Simulation summary

Within DFT (PBEsol), IrPd3Al2Bi in P4/nmm is found to have a cell volume per atom of 16.0 Å³/atom.

Within r2SCAN meta-GGA, PtSi2 in Cmce is found to have a cell volume per atom of 15.5 Å³/atom.